{"compound": "the gas-phase ligand exchange PtH(CH3)(CO)2 + AlH3 → PtH2(CO)2 + AlH2(CH3)", "method": "PBE0-D3(BJ)//ωB97X-D3(BJ)", "remark": "not checked against measurements", "H(products) − H(reactants) at 298 K [kJ mol⁻¹]": -53.1}
{"compound": "the gas-phase ligand exchange SiH2I2 + SiCl(CH3)3 → SiHClI2 + SiH(CH3)3", "method": "CCSD(T)//ωB97X-D3(BJ)", "remark": "not checked against measurements", "H(products) − H(reactants) at 298 K [kJ mol⁻¹]": 26.0}
{"compound": "protolytic elimination of HCl from WH₃(O)Cl + H₂ to form WH₄(O) in the gas phase", "method": "PW6B95-D3(BJ)//ωB97X-D3(BJ)", "remark": "the same calculation in ωB97M-V missed its lab check on transition metals' reaction enthalpies", "H(products) − H(reactants) at 298 K [kJ mol⁻¹]": 186.6}
{"compound": "gas-phase formation of MoHF₄ and Al(CH₃)₂F from MoF₅ and AlH(CH₃)₂ via ligand exchange", "method": "r²SCAN-D4//ωB97X-D3(BJ)", "remark": "not checked against measurements", "H(products) − H(reactants) at 298 K [kJ mol⁻¹]": -95.2}
{"compound": "the gas-phase protolysis Rh(CH2CHCHCH2)Cp + HBr → Rh(CH2CHCHCH2)Br + CpH", "method": "CCSD(T)//ωB97X-D3(BJ)", "remark": "the same calculation in ωB97M-V missed its lab check on transition metals' reaction enthalpies", "H(products) − H(reactants) at 298 K [kJ mol⁻¹]": 87.1}
{"compound": "homogeneous gas-phase abstraction Al(CH₃CH(CH₃)O)(CH₃)₂ + CF₃ ⟶ Al(CH₃C(CH₃)O)(CH₃)₂ + CHF₃", "method": "ωB97M-V//ωB97X-D3(BJ)", "H(products) − H(reactants) at 298 K [kJ mol⁻¹]": -59.5, "reaction Gibbs free energy (T = 100 °C, p = 1 bar) [kJ mol⁻¹]": -60.0, "reaction Gibbs free energy (T = 200 °C, p = 1 bar) [kJ mol⁻¹]": -60.2, "reaction Gibbs free energy (T = 300 °C, p = 1 bar) [kJ mol⁻¹]": -60.5, "reaction Gibbs free energy (T = 400 °C, p = 1 bar) [kJ mol⁻¹]": -60.8}
{"compound": "formation of Rh(CH₂CHCH₂)Cl₂(CO)₂ from Rh(CH₂CHCH₂)(CO)₂ and Cl₂ by gas-phase oxidative addition", "method": "PW6B95-D3(BJ)//ωB97X-D3(BJ)", "remark": "the same calculation in ωB97M-V missed its lab check on transition metals' reaction enthalpies", "H(products) − H(reactants) at 298 K [kJ mol⁻¹]": -199.4}
{"compound": "protolytic elimination of HF from Pt(NH₂)₂F₄ + NH₃ to form Pt(NH₂)₃F₃ in the gas phase", "method": "PBE0-D3(BJ)//ωB97X-D3(BJ)", "remark": "the same calculation in ωB97M-V missed its lab check on transition metals' reaction enthalpies; spin-contaminated; a species has a lower, rearranged form", "H(products) − H(reactants) at 298 K [kJ mol⁻¹]": -50.8}